Simulation summary

Within PBEsol, Hf2Ta3VC4 (No. 5) (remark: doubtful: it relaxed to a cell whose proportions differ from the given one's by over 8%) is found to have a K0 of 222 GPa.
Within r²SCAN, Bi2O2Se (I4/mmm) (remark: without LO-TO splitting) is found to have a maximum zone-center phonon frequency (no LO-TO splitting) of 435 1/cm.
Within GW (G0W0@r²SCAN), Ba2AuP (No. 166) is found to have a theoretical band-gap energy of 1.24 eV.
Within PBEsol, Ca2PdAu (Fm-3m) is found to have a volume per atom of 21.8 Å³/atom.
Within SevenNet-0 (machine-learned potential), Zr4ZnInN2 (No. 187) is found to have an elastic constant C44 of 47.62 GPa, a Hill-averaged Poisson ratio of 0.352, a polycrystalline P-wave velocity of 5.155 km/s, an isotropic aggregate VS of 2.461 km/s and a Debye characteristic temperature from elastic data of 320.0 K.
NaAuSe2 (No. 12) was studied in PBEsol, where its lowest zone-center optical phonon frequency (negative if imaginary) equals 77.82 1/cm.
Within r²SCAN, Be2Cd3STe4 (No. 44) (P = 8 GPa) is found to have a mean electronic dielectric constant ε∞ of 7.397 and a polarization-averaged long-wavelength refractive index of 2.720.
Within MACE-MPA-0 (machine-learned potential), PbMnF6 (No. 148) is found to have an elastic constant C11 of 28.49 GPa, an elastic constant C12 of 3.04 GPa, an elastic constant C13 of 10.70 GPa, an elastic constant C33 of 42.97 GPa and an elastic constant C44 of 12.94 GPa.
Within PBEsol, YPt3B (P4mm) is found to have an elastic constant C33 of 274.7 GPa, an elastic constant C44 of 47.55 GPa, a directionally averaged bare plasma frequency of 4.194 eV, a free-carrier plasma energy in the ab plane of 4.054 eV, an ωp ∥ c of 4.461 eV and a mean ρ0 × λ over crystal directions of 22.42 10⁻¹⁶ Ω m².
Na2AsH (No. 107) was studied in PBEsol (remark: doubtful), where its static dielectric constant κ equals 9.1.
Within PBEsol, Ti3Ir2PdGaAl2 (No. 38) is found to have a Debye characteristic temperature from elastic data of 404.0 K.
Within HSEsol, SrBe2PAs (I4mm) is found to have a theoretical band-gap energy of 1.20 eV.
MgTiIrIn (No. 216) was studied in SCAN+rVV10, where its volume per atom equals 16.1 Å³/atom.
Within MACE-MPA-0 (machine-learned potential), Mg5O2Te3 (No. 119) is found to have an elastic constant C11 of 75.51 GPa, an elastic constant C12 of 39.87 GPa, an elastic constant C13 of 34.62 GPa, an elastic constant C33 of 97.63 GPa and an elastic constant C44 of -7.71 GPa.
Within r²SCAN, ScInBiO2 (No. 107) (biaxial ε∥ = -1.2%, (001) plane) is found to have a strain perpendicular to the (001) plane of 0.694 %.
Within r²SCAN, FeNi2Te4 (C2/m) (+3% biaxial strain in the (001) plane) (remark: without LO-TO splitting) is found to have a maximum zone-center phonon frequency (no LO-TO splitting) of 200 1/cm.